Computed values

ordered In0.4Ga0.6As (space group Cm, monoclinic), Pb substitutional on In (site 1 of 2), 1 out of 6 | GGA-PBE (remark: doubtful: it includes the strain energy of another functional's geometry) | substitution energy: 1.02 eV
InGaAl2O6 (space group R3) | PBEsol+D3 | computed widest band gap in the vicinity of the Fermi level: 2.777 eV | computed HOMO-LUMO gap: 2.777 eV
TiNbC2 (space group R-3m, rhombohedral), B substitutional on C, 7.14% B substitution | r²SCAN | DOS near E_F (about ±0.4 eV): 0.293 states/eV per atom
hexagonal MoP | GGA-PBE | DOS near E_F (about ±0.2 eV): 0.386 states/eV per atom | average v_F: 6.269 10⁵ m/s
NbSi2 (space group P3_212, trigonal) | GGA-PBEsol | DOS near E_F (about ±0.4 eV): 0.325 states/eV per atom
TaWMo3P5 (space group P3m1, trigonal) | PET-OMat-S (machine-learned potential) | bulk modulus B_0: 212 GPa
Sc5InN6 (space group C2/m, monoclinic), C substitutional on N (next to 1 In and 5 Sc), 1 out of 12 | PET-OMAD-S (machine-learned potential) | substitution energy: 3.68 eV
MgCd3S4 (space group P21/m) | GGA-PBEsol | mean atomic volume: 19.2 A^3/atom
AuGaAl (space group I-4m2, tetragonal), In substitutional on Ga, biaxial ε_∥ = +4.5% on (001), doping level 1/8 | GGA-PBEsol | DOS near E_F (about ±0.4 eV): 0.294 states/eV per atom
CoNiAl2(110) surface (space group P4/mmm, tetragonal), 8.0 Å thick film | GGA-PBEsol | vacuum work function: 4.89 eV
Zn3Si2GeN6 (space group P31m, trigonal), Ga substitutional on Si, 1 out of 6 | r²SCAN | substitution energy: 1.17 eV
ordered Mg0.5Cd0.5S (space group P3m1, trigonal), P substitutional on S (next to 1 Cd and 3 Mg), 1 out of 18 | vdW-DF2 (remark: doubtful: it includes the strain energy of another functional's geometry) | substitution energy: 3.33 eV
ferroelectric LiNbO3 (space group R3c), (11-20) surface, 5.1 Å film | HSE06@PBE | computed E_g (direct): 5.504 eV [experimental value: bulk LiNbO3 (R3c): smallest direct gap 3.8 eV (single crystal, optical absorption)]
ZnHfO2F2 (space group Cm, monoclinic) | SevenNet-0 (machine-learned potential) | mean atomic volume: 11.6 A^3/atom
Ag2S (space group Cmcm), (100) surface, 6.9 Å film | GGA-PBE | ionization potential (IP): 5.29 eV
WSSe (space group P-3m1, trigonal), free-standing 2D crystal, layer number N = 1 | HSE06@PBE (remark: doubtful) | ionization potential (IP): 5.94 eV
BaTe, (110) film, about 10 Å thick, with Pb for the outermost Ba | GGA-PBEsol | ⟨d_NN⟩: 3.196 Å | height difference Δz between the highest and lowest atoms: 7.210 Å | nearest-neighbour distance from a substitution site to the rest of the slab: 3.110 Å
Pt2PBr (space group R3m, rhombohedral), free-standing 2D crystal, 2-layer stack | PBE+D3(BJ) | energy of cleavage: 0.55 J m-2
ordered Na2S0.5Se0.5(101) surface (space group P4/mmm, tetragonal), 3.8 Å thick film | r²SCAN | surface energy γ: 0.29 J m-2
SrIn2As2 (space group P6_3/mmc, hexagonal), Pb substitutional on As, 1 out of 12 | r²SCAN (remark: doubtful: the moment doesn't fit the electron count, so bands are partly filled on this k-mesh) | total spin magnetic moment of the cell: 0.557 Bohr magnetons | largest atomic spin magnetic moment: 0.086 Bohr magnetons
Ti2IrCo2Al (space group Amm2, orthorhombic) | GGA-PBEsol | DOS near E_F (about ±0.2 eV): 0.747 states/eV per atom
ordered Mg0.375Cd0.625S (space group Pm, monoclinic) | GGA-PBE (remark: doubtful: it includes the strain energy of another functional's geometry) | E_f: -0.91 eV atom⁻¹
HfGeSi4N8 (space group P1, triclinic) | PET-MAD-S 1.6 (machine-learned potential) | G_Hill: 92.69 GPa | VRH-averaged elastic modulus E: 242.2 GPa | highest Γ-point phonon frequency of the simulation cell: 978.8 cm-1 | energy of mixing ΔE_mix (reference states: GeSi2N4 and HfSi2N4, both in space group Cc): 58.16 meV per atom
InGa2P3 (space group Cm, monoclinic), -3.6% in-plane biaxial strain, (11-20)-oriented (pseudocubic {110}) | HSE06@PBE | computed widest band gap in the vicinity of the Fermi level: 1.449 eV | computed HOMO-LUMO gap: 1.449 eV